| Crystal | Space group | Case | Method | Remark | A_iso(¹³⁹La) [MHz] | Anisotropic ¹³⁹La hyperfine coupling constant b (A∥ = a + 2b) [MHz] |
|---|---|---|---|---|---|---|
| hexagonal La2O3 | P-3m1 | Al on La's site next to Al on La's site, charge +1, spin 1/2, about C1 symmetry, nucleus: La with 7 O at 2.31 to 2.75 Å, 2.75 Å from the atom with the most spin | r2SCAN on HSE06 geometries | the isotropic part lacks core polarization | -7.78 | 21.4 |